DFT results

formula	system	theory	remark	A_iso(²⁹Si) [MHz]	axial spin-dipolar term b of the ²⁹Si A-tensor (A∥ = a_iso + 2b) [MHz]
diamond cubic Si	point defect Siᵢ, charge -1, spin 1/2, about C2v symmetry, nucleus: Si with 4 Si at 2.29 to 2.46 Å, part of the defect and with the most spin, mean of 2 alike	PBEsol on HSE06 geometries	probably depends on the cell's size; sensitive to the k-mesh; the isotropic part lacks core polarization	-11.1	-11.7
β-Si₃N₄	B(Si)–C(Si) complex, charge +1, spin 1, about Cs symmetry, nucleus: Si with 4 N at 1.70 to 1.81 Å, 1.81 Å from the atom with the most spin	PBEsol on HSE06 geometries	the isotropic part lacks core polarization	17.2	0.63